DFT results

| Compound | Symmetry | System | Method | Remark | Result |
|---|---|---|---|---|---|
| TaNb₂N₃ | P6̄m2, no. 187 | N-site C (next to 3 Nb and 3 Ta), 8.33% C | PW91 | doubtful | density of states within about 0.4 eV of the Fermi level 0.204 states/eV per atom |
| Hf2CN | R-3m | neutral N vacancy, 28-atom cell | GGA-PBEsol | - | density of states within about 0.4 eV of the Fermi level 0.218 states/eV per atom |
| maslovite (PtBiTe) | - | - | GGA-PBEsol | - | density of states within about 0.4 eV of the Fermi level 0.457 states/eV per atom |
| C15 HfZn₂ | Fd3̄m, no. 227 | - | GGA-PBEsol | doubtful | density of states within about 0.4 eV of the Fermi level 0.893 states/eV per atom |
| Ge | - | neutral vacancy, 32-atom cell | DFT-LDA | - | density of states within about 0.4 eV of the Fermi level 0.212 states/eV per atom |
| ordered Zr₀.₂₅Ti₁.₇₅N | Amm2, no. 38 | neutral Ti vacancy defect (site 2 of 4), 24-atom cell | r²SCAN+SOC | - | density of states within about 0.4 eV of the Fermi level 0.577 states/eV per atom |
| ordered Hf₀.₅Ti₀.₅N | P4/mmm, no. 123 | neutral Hf vacancy defect, 32-atom cell | r2SCAN meta-GGA | - | density of states within about 0.4 eV of the Fermi level 0.368 states/eV per atom |
| HfZrN2 | P-6m2 | neutral N vacancy, 36-atom cell | GGA-PBEsol | - | density of states within about 0.4 eV of the Fermi level 0.275 states/eV per atom |
| Fe4SbAs | P4mm | - | GGA-PBEsol | - | density of states within about 0.4 eV of the Fermi level 1.006 states/eV per atom; spin polarisation near the Fermi level -37.93 %; largest spin moment on one atom 2.482 μB |
| ScLiSn | F4̄3m, no. 216 | Li-site Cd, 1 in 8 | revPBE | - | density of states within about 0.4 eV of the Fermi level 0.273 states/eV per atom |
| Si3C | P-4m2 | P substituting for Si (next to 2 C), 8.33% P | GGA-PBE | - | density of states within about 0.4 eV of the Fermi level 0.152 states/eV per atom |
| Ta2NbC3 | P-3m1 | neutral Ta-on-Nb antisite, 24-atom cell | GGA-PBEsol | - | density of states within about 0.4 eV of the Fermi level 0.316 states/eV per atom |
| Nb₂CO | R3̄m, no. 166 | neutral Nb vacancy defect, 28-atom cell | DFT-LDA | - | density of states within about 0.4 eV of the Fermi level 0.316 states/eV per atom |
| CuIn2S4 | I41/amd | Ge substituting for In, 1 in 8 | DFT-LDA | doubtful | density of states within about 0.4 eV of the Fermi level 0.436 states/eV per atom |
| NaScBi₂Sb₂ | Amm2, no. 38 | Bi-site Pb (8-fold site), 10% Pb | r2SCAN meta-GGA | - | density of states within about 0.4 eV of the Fermi level 0.314 states/eV per atom |
| Si₇C | P4̄3m, no. 215 | C-site As, 1 in 4 | revPBE | doubtful | density of states within about 0.4 eV of the Fermi level 0.111 states/eV per atom |
| TiNbCN | P6̄m2, no. 187 | neutral Nb vacancy defect (next to 5 C), 36-atom cell | rev-vdW-DF2 | - | density of states within about 0.4 eV of the Fermi level 0.401 states/eV per atom |
| Hf₇ZrCN₇ | P1, no. 1 | neutral N vacancy defect (site 5 of 7), 32-atom cell | GGA-PBE | - | density of states within about 0.4 eV of the Fermi level 0.272 states/eV per atom |
| CoNi₂Al₃ | P3̄m1, no. 164 | - | r2SCAN meta-GGA | - | density of states within about 0.4 eV of the Fermi level 0.601 states/eV per atom |
| A15 Nb₃Pb | - | Pb-site In, 25% In | GGA-PBE | doubtful | density of states within about 0.4 eV of the Fermi level 1.160 states/eV per atom |
| NiAl₂O₄ | Fddd, no. 70 | neutral Al vacancy defect, 28-atom cell | GGA-PBEsol | - | density of states within about 0.4 eV of the Fermi level 0.305 states/eV per atom; spin polarisation near the Fermi level -85.00 %; net spin moment of the cell 11 μB; largest spin moment on one atom 1.713 μB |
| VSiC₂ | P3m1, no. 156 | - | DFT-LDA | doubtful: the average over energy may be far from the value at the Fermi level itself, and can even change the other way | density of states within about 0.4 eV of the Fermi level 0.461 states/eV per atom |
| Pt | Fm-3m | - | GGA-PBE | doubtful | density of states within about 0.4 eV of the Fermi level 1.477 states/eV per atom |
| TiMoS₂Te₂ | P3m1, no. 156 | S-site Cl (next to 3 Mo), 1 in 8 | r²SCAN+D3(BJ) | - | density of states within about 0.4 eV of the Fermi level 0.506 states/eV per atom |
| pyrite-type SiP2 | Pa-3 | - | GGA-PBEsol | - | density of states within about 0.4 eV of the Fermi level 0.142 states/eV per atom |
| η2-AlCu | C2/m, no. 12 | Al-site Sn (next to 6 Al and 6 Cu), 1 in 15 | r2SCAN meta-GGA | - | density of states within about 0.4 eV of the Fermi level 0.197 states/eV per atom |
| NbSiC2 | P63mc | - | r2SCAN meta-GGA | - | density of states within about 0.4 eV of the Fermi level 0.388 states/eV per atom |
| ZrTaW₂Si₈ | C222, no. 21 | - | GGA-PBEsol | - | density of states within about 0.4 eV of the Fermi level 0.340 states/eV per atom |
| Pt₃PdGe₂Si₂ | Pm, no. 6 | - | optB88-vdW | - | density of states within about 0.4 eV of the Fermi level 0.270 states/eV per atom |
| Cr₆CdGe | Pm3̄, no. 200 | - | GGA-PBE | - | density of states within about 0.4 eV of the Fermi level 0.758 states/eV per atom |
| ordered CdSe₀.₇₅S₀.₂₅ | Pm3̄m, no. 221 | neutral Se vacancy defect, 32-atom cell | r2SCAN meta-GGA | doubtful: the average over energy may be far from the value at the Fermi level itself, and can even change the other way | density of states within about 0.4 eV of the Fermi level 0.122 states/eV per atom |
| Si₄Ge₃C | P4̄3m, no. 215 | Si-site Al, 12.5% Al | GFN1-xTB (tight binding) | - | density of states within about 0.4 eV of the Fermi level 0.300 states/eV per atom |